formula  symmetry  system  method  binding energy of one added H atom [eV]  volume that one added H atom takes up [Å³]  change of the cell's net moment with one H atom added [μB]
NaSrPd6Si  F-43m  H interstitial defect  r2SCAN  0.19  4.5  0.00